DFT results

Be2TeS [P2/m, #10] by HSE06+D3 → highest Gamma-point phonon wavenumber of the calculated cell 622.9 cm-1, energy relative to the composition-weighted average of BeTe and BeS in their R-3m forms 40.88 meV atom⁻¹
Mg4K2Cs2Sb3As [I4mm, #107] by r2SCAN → direction-averaged hole mass mh (harmonic mean) 0.560 m_0, highest Gamma-point phonon wavenumber of the calculated cell 288.1 cm-1, energy relative to the composition-weighted average of CsKMg2Sb2 and CsKMg2As2 in their P4mm forms 10.86 meV atom⁻¹